PBEsol gives K2NaTaNb2O9 (Pm) an alloy formation enthalpy from the Amm2 parent compounds K<sub>3</sub>TaNb<sub>2</sub>O<sub>9</sub> and Na<sub>3</sub>TaNb<sub>2</sub>O<sub>9</sub> of 0.669 meV per atom.